reduced-density amorphous InGaZnO$_{4}$ (ρ = 5.53 g cm⁻³), O atom (bonded to 1 Ga and 2 Zn at 1.86 to 1.98 Å), undefected host, quenched structure no. 5 | HSE06 on r2SCAN geometries (remark: such values missed their lab check; a learned potential made the glass) | ¹⁷O quadrupole coupling constant (C_Q) 5.12 MHz